2H-MoSe2(0001) surface, Se termination above Mo, from the bulk band edges
functional: HSE06
electron affinity: 3.98 eV